Simulation summary

Within r²SCAN with HSE06 band edges, a V(O) center in Ta2CdBa3O9 (space group P-3m1, #164) (6i, frac. coords. 0.18 0.82 0.69, growth conditions minimizing the defect's E_form) (remark: further charges may be stable) is found to have a defect formation energy at the valence band maximum (q = +2) of -4.80 eV, a defect formation energy at the valence band maximum (q = +1) of -1.34 eV, a defect formation energy at the valence band maximum (q = 0) of 2.00 eV and a defect formation energy at the valence band maximum (q = -1) of 7.18 eV.

Within r²SCAN with HSE06 band edges, N on Ge's site in BeGeN2 (space group Pna21) (in equilibrium with the phases into which the crystal would decompose) is found to have a defect formation energy at the valence band maximum (q = +1) of 5.65 eV, a defect formation energy at the valence band maximum (q = 0) of 7.51 eV, a defect formation energy at the valence band maximum (q = -1) of 10.46 eV, a defect formation energy at the valence band maximum (q = -2) of 13.87 eV and a defect formation energy at the valence band maximum (q = -3) of 18.31 eV.